First-principles data

Re2SrO8 in #87
functional: HSE06 hybrid DFT
theoretical E_gap: 5.71 eV

Nb2CuAcO7 in #119
functional: HSE06 hybrid DFT
theoretical E_gap: 0.95 eV

Mo3Mg2BaO12 in #198
functional: r2SCAN+U
theoretical E_gap: 4.46 eV

FeSbOF6 in #46
functional: r2SCAN+U
theoretical E_gap: 2.60 eV

Sb2N2H4Cl12 in #1
functional: r2SCAN+D4
theoretical E_gap: 2.30 eV

AlAuSe2 in #84
functional: HSEsol
theoretical E_gap: 3.52 eV

MnLiP in #129
functional: HSE06 hybrid DFT
theoretical E_gap: 1.37 eV

Ti5CuSb2 in I4/mcm
functional: GGA-PBE
theoretical E_gap: 0.00 eV

InTlK2I4 in #69
functional: HSE06 hybrid DFT
theoretical E_gap: 3.07 eV

Ni2CsSe3 in #166
functional: HSE06 hybrid DFT
theoretical E_gap: 1.01 eV

ordered Rb0.5K0.5NbO3 in #8
functional: r2SCANh
theoretical E_gap: 3.66 eV

TmWIr6 in Fm-3m
functional: r2SCAN meta-GGA
remark: 4f levels left out
theoretical E_gap: 0.00 eV